Relaxed structures from a DFT study of N on C's site near the interface of SiO2 on the polar faces of 4H-SiC

They can include metastable forms and reference structures, such as a clean host or a free molecule. Learned potentials proposed many of the starting structures, and made any amorphous part.

A periodic cell (C181H16NO126Si240, net moment 1 μB), relaxed in HSE06:
564
Lattice="10.6704 11.089 0 -11.524 11.089 0 -0.8096 0.6209 25.9901" pbc="T T T"
C 4.057 4.633 0.516
C 3.63 15.723 0.515
C 3.165 7.624 0.64
C 2.738 18.714 0.64
C 0.968 5.3 0.737
C -4.945 6.863 0.716
C 6.152 6.863 0.716
C -2.827 9.032 0.715
C 8.27 9.032 0.715
C -3.562 12.136 0.747
C 7.535 12.136 0.746
C -6.59 12.722 0.662
C 4.507 12.722 0.661
C 0.541 16.389 0.737
C 1.885 2.381 0.777
C -1.084 3.052 0.806
C -1.915 6.068 0.818
C 0.18 8.29 0.819
C -5.794 9.818 0.795
C 5.303 9.817 0.794
C -8.781 10.561 0.776
C 2.316 10.561 0.775
C -0.675 11.203 0.782
C 10.422 11.203 0.782
C 1.458 13.47 0.776
C -1.511 14.141 0.806
C -4.494 14.979 0.794
C 6.603 14.98 0.793
C -2.342 17.157 0.819
C -0.246 19.379 0.819
Si 2.749 5.851 1.184
Si -7.898 13.986 1.247
Si 3.199 13.986 1.247
Si 2.323 16.941 1.184
Si -6.225 8.087 1.345
Si 4.873 8.086 1.345
Si -4.066 10.327 1.285
Si 7.031 10.327 1.285
Si -5.791 16.218 1.306
Si 5.306 16.218 1.306
Si 0.605 3.579 1.401
Si -2.362 4.321 1.404
Si -0.228 6.585 1.45
Si -3.246 7.322 1.36
Si 1.892 8.819 1.357
Si -1.118 9.5 1.391
Si -7.065 11.044 1.376
Si 4.032 11.044 1.375
Si -10.067 11.751 1.396
Si 1.03 11.751 1.396
Si -4.929 13.265 1.366
Si 6.168 13.265 1.365
Si 0.179 14.669 1.401
Si -2.789 15.409 1.405
Si -0.655 17.674 1.45
Si -3.673 18.411 1.36
Si 1.466 19.908 1.358
Si -1.545 20.589 1.391
Si -1.893 12.455 1.514
Si 9.204 12.455 1.513
C 2.749 5.842 3.135
C 2.322 16.932 3.133
C -3.224 7.32 3.242
C -6.223 8.073 3.227
C 4.875 8.073 3.226
C 1.903 8.805 3.242
C -4.065 10.313 3.201
C 7.031 10.313 3.201
C 6.165 13.241 3.248
C -7.905 13.987 3.173
C 3.192 13.987 3.172
C -5.799 16.2 3.205
C 5.298 16.201 3.204
C -3.651 18.408 3.242
C 1.477 19.895 3.243
C 0.618 3.609 3.277
C -2.364 4.358 3.274
C -0.223 6.571 3.3
C -1.1 9.521 3.27
C -7.064 11.037 3.254
C 4.033 11.036 3.252
C -10.057 11.757 3.273
C 1.04 11.757 3.273
C -1.924 12.477 3.346
C 9.173 12.477 3.345
C -4.932 13.241 3.25
C 0.191 14.698 3.276
C -2.791 15.446 3.276
C -0.65 17.66 3.301
C -1.527 20.611 3.27
Si 2.34 4.125 3.832
Si 4.445 6.342 3.83
Si -4.508 8.572 3.842
Si 6.589 8.572 3.842
Si 1.913 15.215 3.83
Si 4.018 17.431 3.831
Si 0.208 1.895 3.931
Si -0.654 4.844 3.901
Si -3.663 5.595 3.862
Si 1.495 7.072 3.859
Si -1.518 7.804 3.896
Si -7.493 9.308 3.875
Si 3.604 9.308 3.873
Si 0.617 10.026 3.889
Si -2.374 10.75 3.908
Si 8.722 10.751 3.908
Si -5.355 11.518 3.87
Si 5.742 11.519 3.87
Si -8.342 12.268 3.865
Si 2.756 12.268 3.866
Si -0.218 12.984 3.931
Si -3.228 13.722 3.901
Si 7.868 13.723 3.9
Si -6.217 14.477 3.851
Si 4.88 14.477 3.851
Si -1.081 15.933 3.901
Si -4.089 16.684 3.861
Si 1.069 18.161 3.859
Si -1.946 18.893 3.896
Si 0.189 21.115 3.888
C 2.342 4.123 5.744
C 4.45 6.344 5.733
C -4.51 8.566 5.739
C 6.587 8.566 5.739
C 4.883 14.471 5.749
C 1.915 15.215 5.739
C 4.023 17.435 5.732
C 0.198 1.897 5.802
C -0.656 4.85 5.777
C -3.659 5.596 5.751
C 1.492 7.073 5.753
C -1.515 7.807 5.776
C -7.492 9.308 5.769
C 3.605 9.305 5.765
C 0.62 10.029 5.78
C -2.375 10.754 5.786
C 8.72 10.755 5.786
C -5.355 11.506 5.762
C 5.74 11.507 5.759
C -8.344 12.263 5.768
C 2.755 12.263 5.766
C -0.228 12.987 5.802
C -3.231 13.72 5.783
C 7.866 13.722 5.777
C -6.214 14.471 5.751
C -1.083 15.938 5.778
C -4.085 16.685 5.751
C 1.065 18.163 5.752
C -1.942 18.897 5.775
C 0.192 21.119 5.78
Si 0.636 3.628 6.384
Si -2.372 4.362 6.377
Si 2.761 5.844 6.385
Si -0.217 6.579 6.374
Si -3.235 7.328 6.364
Si -6.213 8.068 6.372
Si 4.882 8.069 6.373
Si 1.907 8.798 6.393
Si -1.087 9.531 6.402
Si -4.083 10.276 6.397
Si 7.011 10.279 6.399
Si -7.061 11.032 6.392
Si 4.035 11.027 6.394
Si -10.047 11.756 6.405
Si 1.053 11.757 6.407
Si -1.945 12.483 6.389
Si 9.148 12.485 6.389
Si -4.946 13.227 6.38
Si 6.155 13.228 6.381
Si -7.908 13.979 6.39
Si 3.184 13.983 6.39
Si 0.212 14.718 6.384
Si -2.799 15.452 6.376
Si -5.797 16.203 6.361
Si 5.299 16.202 6.363
Si 2.334 16.934 6.385
Si -0.645 17.669 6.373
Si -3.662 18.418 6.364
Si 1.477 19.888 6.392
Si -1.516 20.621 6.402
C -0.212 6.581 8.248
C -3.237 7.335 8.238
C -5.8 16.203 8.245
C 5.296 16.203 8.245
C -0.64 17.672 8.248
C -3.665 18.425 8.238
C 0.645 3.627 8.261
C -2.368 4.359 8.253
C 2.758 5.841 8.282
C -6.212 8.067 8.267
C 4.885 8.065 8.266
C -9.192 8.801 8.282
C 1.906 8.797 8.282
C -1.086 9.534 8.285
C -4.084 10.282 8.288
C 7.011 10.283 8.289
C -7.064 11.024 8.302
C 4.032 11.023 8.289
C -10.047 11.761 8.294
C 1.052 11.76 8.295
C -1.949 12.479 8.26
C 9.147 12.481 8.259
C -4.947 13.216 8.275
C 6.151 13.218 8.262
C -7.909 13.973 8.304
C 3.184 13.977 8.287
C 0.217 14.718 8.261
C -2.796 15.447 8.254
C 2.331 16.935 8.282
C -1.515 20.626 8.284
Si -1.06 3.106 8.845
Si -1.936 6.118 8.822
Si -1.485 14.195 8.845
Si 6.563 14.95 8.834
Si -4.531 14.954 8.828
Si -2.363 17.208 8.819
Si 1.053 5.346 8.908
Si -4.933 6.833 8.883
Si -7.909 7.57 8.913
Si 3.189 7.567 8.913
Si 0.198 8.301 8.899
Si -2.798 9.046 8.899
Si -5.787 9.783 8.914
Si 5.306 9.787 8.919
Si -8.77 10.523 8.909
Si 2.331 10.524 8.915
Si -11.768 11.268 8.904
Si -0.664 11.265 8.903
Si -3.646 12.006 8.911
Si 7.445 12.01 8.915
Si -6.642 12.739 8.889
Si 4.453 12.743 8.938
Si -9.62 13.49 8.92
Si 1.483 13.491 8.923
Si -7.491 15.704 8.911
Si 3.605 15.699 8.915
Si 0.625 16.437 8.909
Si -5.361 17.926 8.885
Si -0.232 19.392 8.896
Si -3.231 20.139 8.901
C -1.039 3.092 10.707
C -1.935 6.122 10.67
C -1.475 14.182 10.706
C -4.561 14.929 10.68
C 6.554 14.941 10.683
C -2.366 17.21 10.667
C 1.054 5.34 10.817
C -4.933 6.84 10.781
C -7.904 7.574 10.819
C 3.195 7.561 10.819
C 0.194 8.295 10.789
C -2.803 9.048 10.794
C -5.79 9.807 10.821
C 5.306 9.786 10.824
C -8.761 10.544 10.799
C 2.325 10.523 10.803
C -11.767 11.276 10.796
C -0.675 11.276 10.796
C -3.666 12.013 10.82
C 7.449 12.015 10.824
C -9.602 13.489 10.825
C 1.479 13.5 10.828
C -7.476 15.681 10.819
C 3.61 15.702 10.821
C 0.623 16.434 10.818
C -5.36 17.921 10.781
C -0.232 19.391 10.787
C -3.231 20.136 10.795
N -6.644 12.742 10.862
C 4.45 12.742 10.867
Si -2.365 4.355 11.085
Si -2.794 15.442 11.08
Si -5.328 5.098 11.383
Si -0.259 6.562 11.392
Si -3.215 7.3 11.382
Si -9.199 8.802 11.413
Si 1.896 8.798 11.415
Si -1.083 9.543 11.39
Si -4.073 10.277 11.439
Si 7.017 10.283 11.436
Si -10.062 11.764 11.406
Si 1.042 11.766 11.404
Si -1.94 12.518 11.45
Si -4.903 13.261 11.443
Si 6.175 13.257 11.447
Si -5.752 16.191 11.387
Si 2.336 16.934 11.449
Si -0.686 17.652 11.39
Si -3.643 18.391 11.382
Si -1.515 20.634 11.391
Si -1.514 1.428 11.45
Si 0.605 3.624 11.455
Si 2.762 5.84 11.45
Si -6.2 8.066 11.46
Si 4.9 8.063 11.46
Si -7.081 10.986 11.475
Si 4.019 11.001 11.478
Si -7.941 14.004 11.5
Si 3.172 13.993 11.497
Si 0.176 14.712 11.452
C -2.358 4.339 12.809
C -2.791 15.43 12.803
C -5.281 5.086 13.262
C -0.286 6.532 13.292
C -3.197 7.27 13.277
C -9.221 8.802 13.286
C 1.877 8.796 13.289
C -1.082 9.559 13.259
C -4.079 10.282 13.325
C 7.017 10.283 13.325
C -10.052 11.769 13.26
C 1.045 11.769 13.261
C -5.709 16.173 13.262
C -0.716 17.622 13.291
C -3.626 18.36 13.277
C -1.51 20.649 13.259
C -1.517 1.455 13.427
C 0.564 3.626 13.405
C 2.785 5.859 13.353
C -6.179 8.062 13.399
C 4.918 8.058 13.402
C -7.076 10.998 13.379
C 4.016 10.983 13.402
C -1.948 12.543 13.424
C -4.921 13.266 13.353
C 6.191 13.271 13.379
C -7.936 14.004 13.438
C 0.133 14.717 13.406
C 2.355 16.952 13.354
C 3.152 14.015 13.46
Si -0.907 4.794 13.838
Si -3.46 5.437 13.783
Si -1.502 7.815 13.838
Si -1.334 15.882 13.833
Si -3.888 16.53 13.782
Si -1.931 18.905 13.839
Si -2.745 2.884 13.868
Si -6.544 6.301 13.915
Si 4.553 6.303 13.917
Si 1.419 7.073 13.889
Si -10.485 10.047 13.879
Si 0.616 10.047 13.878
Si -2.367 10.775 13.925
Si 8.725 10.777 13.924
Si -3.17 13.973 13.857
Si -6.178 14.511 13.95
Si 0.991 18.163 13.887
Si 0.219 1.875 13.989
Si 2.242 4.202 14.03
Si -4.432 8.525 13.956
Si 6.662 8.53 13.955
Si -7.545 9.215 14.022
Si 3.553 9.218 14.031
Si -5.353 11.52 13.957
Si 5.739 11.523 13.962
Si -8.371 12.238 13.952
Si 2.731 12.239 13.958
Si -0.205 12.963 13.988
Si 4.919 14.508 13.955
Si 1.816 15.289 14.037
C -2.379 4.408 15.126
C -2.815 15.493 15.12
H 1.262 7.135 15.337
H 0.83 18.243 15.333
O -6.304 6.17 15.543
O 4.794 6.158 15.543
O -1.559 7.944 15.468
O -10.427 10.217 15.522
O 0.666 10.213 15.522
O -1.987 19.033 15.469
O 0.428 1.66 15.648
O 2.002 4.477 15.649
O -4.105 8.564 15.585
O 6.991 8.562 15.584
O 3.322 8.937 15.647
O -7.77 8.956 15.641
O -2.364 10.513 15.554
O 8.735 10.513 15.554
O 5.634 11.538 15.578
O -5.467 11.554 15.57
O -8.573 12.119 15.58
O 2.518 12.119 15.587
O -0.007 12.744 15.648
O -6.02 14.713 15.578
O 5.082 14.726 15.584
O 1.556 15.582 15.652
Si -2.609 9.002 16.119
Si -3.038 20.092 16.119
H -2.397 4.45 16.21
Si -9.997 11.635 16.212
Si 1.096 11.631 16.213
H -2.834 15.528 16.205
Si -6.341 15.999 16.51
Si 4.754 16.01 16.511
H -0.707 1.771 17.084
Si 2.4 5.133 17.086
O 2.444 6.747 17.08
Si 3.071 8.246 17.108
Si -8.026 8.255 17.101
Si -5.311 11.847 17.139
Si 5.786 11.842 17.142
H -1.134 12.854 17.083
Si 1.967 16.234 17.086
O 2.013 17.849 17.072
O -4.08 12.87 17.323
O 7.016 12.867 17.326
O -7.645 15.657 17.396
O 3.446 15.67 17.393
O -4.833 5.283 17.646
O -5.254 16.359 17.641
O -2.345 8.945 17.686
O -6.644 12.557 17.737
O 4.452 12.554 17.739
O -2.774 20.034 17.685
O -6.571 8.197 17.786
O 4.525 8.192 17.795
O -5.038 10.411 17.846
O -9.874 11.497 17.812
O 1.216 11.489 17.813
O -1.087 1.55 17.943
O 6.059 10.409 17.857
O -1.514 12.636 17.943
O -9.024 9.103 18.051
O 2.07 9.093 18.057
O 1.505 4.589 18.317
O 1.078 15.695 18.323
Si -2.921 13.249 18.384
Si 8.174 13.248 18.385
O -2.389 3.781 18.508
O -2.813 14.87 18.507
Si -5.525 9.077 18.63
Si 5.57 9.075 18.637
O -2.156 6.481 18.706
O -2.582 17.571 18.706
Si -2.713 7.989 18.93
Si -9.623 10.323 18.931
Si 1.472 10.317 18.932
Si -3.139 19.078 18.93
O -4.323 8.078 19.03
O -4.75 19.165 19.036
Si -6.98 13.311 19.137
Si 4.115 13.312 19.135
Si -5.229 5.042 19.24
Si -5.653 16.128 19.237
O -8.54 13.699 19.272
O 2.556 13.705 19.264
O -6.05 14.577 19.407
O 5.046 14.578 19.404
Si -2.411 5.075 19.483
Si -2.836 16.164 19.483
Si 1.88 3.716 19.646
Si 1.454 14.812 19.644
H -6.278 5.94 19.712
O 0.065 10.018 19.656
H -6.702 17.03 19.702
O -0.359 21.113 19.654
O -3.353 12.552 19.779
O 7.747 12.551 19.78
O -6.233 9.566 19.981
O 4.861 9.564 19.988
O -3.887 5.232 20.126
O -8.586 10.661 20.149
O 2.508 10.658 20.15
O -4.313 16.321 20.123
O 0.524 3.015 20.181
O 0.097 14.109 20.178
O -2.055 8.595 20.258
O -6.569 12.258 20.279
O 4.521 12.26 20.28
O -2.477 19.686 20.256
O -1.321 4.852 20.646
O -1.749 15.942 20.648
Si -7.039 10.771 20.665
Si 4.054 10.772 20.666
Si -1.01 9.687 20.815
Si -1.434 20.778 20.814
O 2.432 4.662 20.869
O 2.007 15.751 20.872
Si -0.517 3.6 21.289
O -1.854 10.975 21.307
O 9.246 10.976 21.309
Si -2.851 12.254 21.279
Si 8.246 12.253 21.281
Si -0.942 14.69 21.288
O -1.553 2.459 21.734
O -1.978 13.547 21.731
O 1.056 6.697 21.766
O 0.628 17.786 21.766
O -0.244 9.009 22.07
O -0.667 20.099 22.068
Si 1.656 5.246 22.175
O -6.577 10.686 22.215
O 4.517 10.689 22.216
O -4.175 12.029 22.205
O 6.922 12.028 22.205
Si 1.23 16.335 22.176
O 0.415 4.217 22.482
O -0.011 15.305 22.482
Si 0.196 7.633 22.768
Si -0.231 18.723 22.768
Si -5.473 11.531 23.066
Si 5.623 11.532 23.066
O -1.121 6.788 23.226
O -1.549 17.879 23.227
O 2.537 5.491 23.509
O 2.109 16.582 23.511
O -6.302 12.658 23.842
O 4.797 12.66 23.843
O 0.721 19.011 24.05
O -2.264 4.462 24.131
O 1.147 7.921 24.05
O -2.691 15.551 24.131
O -7.403 14.789 24.246
O 3.693 14.79 24.245
O -1.342 2.034 24.341
O -6.025 5.997 24.328
O -7.165 8.188 24.289
O -4.425 8.25 24.307
O 3.932 8.188 24.29
O -4.931 10.654 24.296
O 6.165 10.653 24.295
O -1.771 13.122 24.34
O -6.452 17.086 24.328
O -4.852 19.339 24.307
O -8.72 10.119 24.354
O 2.376 10.118 24.354
O -2.388 10.38 24.361
O -11.099 11.253 24.357
O -0.002 11.254 24.356
O -8.896 12.673 24.387
O 2.202 12.672 24.386
O -2.815 21.47 24.361
Si -1.505 5.877 24.497
Si -1.932 16.966 24.497
Si -7.846 16.263 24.62
Si 3.251 16.263 24.62
Si -5.784 7.518 24.841
Si 5.314 7.517 24.841
Si -8.66 8.566 24.782
Si 2.437 8.565 24.782
Si -7.443 13.293 24.767
Si 3.654 13.293 24.767
Si -3.785 9.677 24.852
Si 7.312 9.678 24.852
Si -9.6 11.325 24.925
Si 1.497 11.325 24.925
Si -1.467 11.632 24.912
Si 9.63 11.632 24.912
Si -2.3 3.123 25.074
Si -2.728 14.212 25.074
O -0.098 5.667 25.316
O -0.525 16.757 25.316
O -2.542 6.765 25.376
O -4.078 13.235 25.362
O 7.021 13.234 25.362
O -2.97 17.853 25.377
H 0.993 3.011 25.673
H -0.649 8.866 25.715
H 4.464 10.449 25.692
H -6.634 10.45 25.693
H 0.566 14.099 25.672
H -5.273 15.587 25.69
H 5.824 15.588 25.689
H -1.075 19.955 25.715
